Calculated properties

NiRuZnAl (space group Pmmm) | r2SCAN | C11 269 GPa | C12 155 GPa | C13 156 GPa | C22 340 GPa | C23 91.0 GPa | C33 332 GPa
C22H44N2O4 (space group P-1) | r²SCAN+rVV10 | mean atoms-in-molecules (AIM) basin volume for C 7.8 Å³ | mean atoms-in-molecules (AIM) basin volume for H 6.4 Å³ | mean atoms-in-molecules (AIM) basin volume for O 15.8 Å³ | mean atoms-in-molecules (AIM) basin volume for N 13.5 Å³
K3NaAg2H6 (space group P-3m1) | r2SCAN | average K Bader charge 0.80 e | average Na Bader charge 0.84 e | average Ag Bader charge -0.05 e | average H Bader charge -0.53 e
RbAgBiCl6 (space group C2) | r²SCAN+rVV10 | electron effective mass for density of states calculations 13 m_0 | conduction band effective density of states N_c at 300 K 1.1e+21 cm⁻³ | CB1–CB2 separation within the CBM spin channel 3.41 eV | effective hole mass 10 m_0 | m_dh* 6.3 m_0 | VB effective density of states at 300 K 4e+20 cm⁻³